Calculated properties

According to r2SCAN, Cs2HfWB2O9 in C2221 has a total magnetic moment per atom of 0.00 Bohr magnetons per atom. At the r2SCAN level, SrRhAl3Si3 in Pmm2, no. 25 shows a total magnetic moment per atom of 0.00 Bohr magnetons per atom. At the r2SCAN level, Th2Pa2O9 in P-3m1 shows a total magnetic moment per atom of 0.00 Bohr magnetons per atom. According to r²SCAN+rVV10, Rb3O in P6_3/mcm, no. 193 has a total magnetic moment per atom of 0.00 Bohr magnetons per atom.